First-principles data

- gas-phase reaction SnEt2 → SnEt + Et: a collision-limit estimate on CCSD(T)//PBE0-D3(BJ) (remark: not checked against measurements) log10 of an upper bound on the high-pressure rate constant in s⁻¹ (200 °C) -3.9, log10 of an upper bound on the high-pressure rate constant in s⁻¹ (300 °C) 0.2, log10 of an upper bound on the high-pressure rate constant in s⁻¹ (400 °C) 3.1
- gas-phase dissociative ionization e⁻ + OPh → Ph⁺ + O + 2 e⁻, parent molecule: phenoxyl radical: PBE0-D3(BJ)//ωB97X-D3(BJ) (remark: not checked against measurements) thermochemical threshold energy at 0 K 13.69 eV
- rutile TiO₂, vanadium incorporated on the Ti sublattice, at the chemical-potential limit giving the lowest formation energy, Δμ(V) = -3.78 eV, Δμ(Ti) = -5.82 eV (elemental references): r2SCAN with HSE06 band edges (remark: not checked against measurements) formation energy with Fermi level at valence band top (charge +1) -1.85 eV, formation energy with Fermi level at valence band top (charge 0) 0.06 eV, formation energy with Fermi level at valence band top (charge -1) 2.38 eV, formation energy with Fermi level at valence band top (charge -2) 5.25 eV, formation energy with Fermi level in mid gap -0.16 eV
- gaseous IrMe2⁺, triplet, cation of: dimethyliridium: ωB97X-D3(BJ) Ir-C distance (center to ligand) 1.990 Å, C-Ir-C angle 107 degrees
- gas-phase reaction Bi(NMe2)2 → Bi(NMe2) + NMe2: PBE0-D3(BJ) (remark: not checked against measurements; a ground state's spin is unsure) bond dissociation enthalpy at 298 K 126.6 kJ/mol, reaction entropy at 298 K and 1 bar 184 J/(mol K)
- tetragonal W₅Si₃ (I4/mcm), Cl incorporated on the Si sublattice (ClSi), Wyckoff position 8h, occupied by Si: RPBE + defect scattering theory (remark: not checked against measurements; spin-orbit coupling would change it) residual resistivity in the dilute limit (averaged over directions) 40.0 μΩ cm per at.%
- cubic RbTe₂O₆ (Fd3̄m), geometry optimized at the r²SCAN level: LAK (remark: its Fermi surface is small, so slight doping could change this greatly) product ρλ of resistivity and mean free path (constant mean free path) 161 ×10⁻¹⁶ Ω m²
- cubic C (Fd3̄m), Cu substitutional (CuC), charge state -1, 2 unpaired electrons, free-carrier scattering neglected, defect concentration 1 × 10²⁰ cm⁻³: r2SCAN + T-matrix and Boltzmann transport (remark: this method missed its lab check on dopants that give free carriers; leaves out scattering by the defect's spin or reorientation; rough, as its spin state depends on the k-points) mean phonon-defect scattering rate from the mass change alone (4 THz) 1.0 ns⁻¹, mean phonon-defect scattering rate from the mass change alone (6 THz) 8.2 ns⁻¹, mean phonon-defect scattering rate from the mass change alone (8 THz) 61 ns⁻¹, mean phonon-defect scattering rate from the mass change alone (12 THz) 310 ns⁻¹, mean phonon-defect scattering rate from the mass change alone (16 THz) 81 ns⁻¹, mean phonon-defect scattering rate from the mass change alone (24 THz) 75 ns⁻¹
- the gas-phase reaction H2O + cyclo[NHSiH2NHSiH2] → NH2SiH2NHSiH2OH, second reactant: a molecular model of a silazane ring of two Si; surface modeled: silicon nitride: ωB97X-D3(BJ) Hirshfeld charge on the Si at the reaction site in the product 0.44 e
- gas-phase reaction HfCl3(NHiPr) → HfCl3(NH2) + propene: PBE0-D3(BJ) (remark: not checked against measurements) activation enthalpy at 298 K (one step) 285.5 kJ/mol, activation entropy at 298 K and 1 bar (one step) 16 J/(mol K)
- a-InGaZnO₄ (low density, 4.75 g/cc), O atom (bonded to 2 In and 1 Zn; 3.94 Å from the defect) at an O vacancy holding one H (charge -1; as H on metal; the missing O was bonded to 2 In, 1 Ga and 1 Zn; nearest metals Zn at 2.1 Å, Ga at 2.2 Å, In at 2.6 Å, Ga at 3.2 Å and In at 3.2 Å): r²SCAN (remark: not checked against measurements; a learned potential made the glass; it may ionize in a larger cell; metals trap two of the electrons, and in HSE06 such forms are almost never as stable as charge +1; includes a lasting rearrangement of the glass; without the cell's charged background, about 0.2 eV higher per unit of positive charge; with the core hole its sign may differ) initial-state O 1s binding-energy shift (relative to its element's mean in the defect-free film) -0.30 eV, initial-state O 1s binding-energy shift (relative to the same atom without the defect) 0.08 eV
- the reaction Al(CH3CH(CH2)CH3)F* → Al(CH3CH(CH2)CH3)* + F* on Al-terminated RuAl(100): optB88-vdW//rev-vdW-DF2 (remark: this method puts whole depositions too far uphill) reaction energy (each species adsorbed separately) 0.69 eV